Computed values

Calculations on a Ga atom (bonded to 5 O; to 4 O without the defect; 2.54 Å from the defect) (the lower in shift of 2 such) at interstitial H (charge -1; as a hydroxyl; nearest metals Ga at 2.4 Å, Zn at 2.4 Å, Ga at 2.5 Å, Ga at 2.5 Å and In at 2.8 Å) in amorphous InGaZnO_x (In/Ga/Zn molar ratio 1/4/1) with r²SCAN (remark: not checked against measurements; a learned potential made the glass; metals trap two of the electrons, and in HSE06 such forms are almost never as stable as charge +1; without the cell's charged background, about 0.2 eV higher per unit of positive charge; with the core hole its sign may differ) yield an initial-state Ga 1s binding-energy shift (relative to its element's mean in the defect-free film) of -0.37 eV and an initial-state Ga 1s binding-energy shift (relative to the same atom without the defect) of -0.25 eV.
Calculations on a Ga atom (bonded to 4 O; 3.65 Å from the defect) at an O vacancy (charge 0; the missing O was bonded to 2 Ga and 1 Zn; nearest metals Zn at 1.6 Å, Ga at 1.7 Å, Ga at 1.7 Å, Ga at 3.2 Å and Ga at 3.7 Å) in amorphous Ga-Zn oxide (Ga:Zn = 5:1) with r²SCAN (remark: not checked against measurements; a learned potential made the glass; with the core hole its sign may differ) yield an initial-state Ga 1s binding-energy shift (relative to its element's mean in the defect-free film) of 0.51 eV and an initial-state Ga 1s binding-energy shift (relative to the same atom without the defect) of 0.00 eV.
With r²SCAN, we obtain for a Ga atom (bonded to 5 O; 2.79 Å from the defect) at interstitial H (charge -1; as a hydroxyl; nearest metals Ga at 2.5 Å, Ga at 2.5 Å, Ga at 2.8 Å, In at 2.8 Å and In at 3.0 Å) in amorphous In-Ga-Zn oxide (In:Ga:Zn = 1:2:1) (remark: not checked against measurements; a learned potential made the glass; it may ionize in a larger cell; metals trap two of the electrons, and in HSE06 such forms are almost never as stable as charge +1; includes a lasting rearrangement of the glass; without the cell's charged background, about 0.2 eV higher per unit of positive charge; with the core hole its sign may differ) an initial-state Ga 1s binding-energy shift (relative to its element's mean in the defect-free film) of 0.52 eV and an initial-state Ga 1s binding-energy shift (relative to the same atom without the defect) of 0.34 eV.
With r²SCAN, we obtain for a Ga atom (bonded to 5 O; 3.26 Å from the defect) at interstitial H (charge -1; as H on metal; nearest metals Ga at 1.6 Å, Zn at 1.8 Å, Ga at 3.1 Å, In at 3.2 Å and Ga at 3.3 Å) in amorphous InGaZnO_x (In/Ga/Zn molar ratio 1/3/2) (remark: not checked against measurements; a learned potential made the glass; usually not the lowest form at this charge; without the cell's charged background, about 0.2 eV higher per unit of positive charge; with the core hole its sign may differ) an initial-state Ga 1s binding-energy shift (relative to its element's mean in the defect-free film) of -0.12 eV and an initial-state Ga 1s binding-energy shift (relative to the same atom without the defect) of -0.05 eV.
Calculations on a Ga atom (bonded to 4 O; 3.91 Å from the defect) at interstitial H (charge +1; as a hydroxyl; nearest metals Ga at 2.2 Å, Ga at 2.5 Å, In at 2.6 Å, Ga at 2.8 Å and Ga at 3.0 Å) in amorphous indium-gallium oxide (1:5 In:Ga) with r²SCAN (remark: not checked against measurements; a learned potential made the glass; without the cell's charged background, about 0.2 eV higher per unit of positive charge; with the core hole its sign may differ) yield an initial-state Ga 1s binding-energy shift (relative to its element's mean in the defect-free film) of -0.09 eV and an initial-state Ga 1s binding-energy shift (relative to the same atom without the defect) of 0.00 eV.
With r²SCAN, we obtain for a Ga atom (with a share of the trapped electrons; neighbours O at 1.87, 1.93 and 1.95 Å; nearest metal Ga at 2.49 Å; 1.63 Å from the defect) at an O vacancy (charge 0; the missing O was bonded to 2 Ga and 2 Zn; nearest metals Ga at 1.2 Å, Ga at 1.6 Å, Zn at 2.4 Å, Zn at 2.4 Å and Zn at 3.4 Å) in amorphous gallium-zinc oxide (1:1 Ga:Zn) (remark: not checked against measurements; a learned potential made the glass; with the core hole its sign may differ) an initial-state Ga 1s binding-energy shift (relative to its element's mean in the defect-free film) of 0.21 eV and an initial-state Ga 1s binding-energy shift (relative to the same atom without the defect) of 0.09 eV.
With r²SCAN, we obtain for a Ga atom (bonded to 4 O; 3.74 Å from the defect) at interstitial H (charge -1; as H on metal; nearest metals Zn at 1.7 Å, Zn at 1.7 Å, Zn at 2.6 Å, Ga at 2.7 Å and Zn at 2.7 Å) in amorphous gallium-zinc oxide (1:2 Ga:Zn) (remark: not checked against measurements; a learned potential made the glass; usually not the lowest form at this charge; without the cell's charged background, about 0.2 eV higher per unit of positive charge; with the core hole its sign may differ) an initial-state Ga 1s binding-energy shift (relative to its element's mean in the defect-free film) of 0.16 eV and an initial-state Ga 1s binding-energy shift (relative to the same atom without the defect) of -0.07 eV.
Calculations on a Ga atom (bonded to 4 O; to 5 O without the defect; 3.47 Å from the defect) at an O vacancy (charge 0; the missing O was bonded to 3 Ga; nearest metals Ga at 1.6 Å, Ga at 1.7 Å, Ga at 1.8 Å, Ga at 3.2 Å and Ga at 3.4 Å) in Ga<sub>2</sub>O<sub>3</sub> in the amorphous state with r²SCAN (remark: not checked against measurements; a learned potential made the glass; with the core hole its sign may differ) yield an initial-state Ga 1s binding-energy shift (relative to its element's mean in the defect-free film) of 0.37 eV and an initial-state Ga 1s binding-energy shift (relative to the same atom without the defect) of 0.13 eV.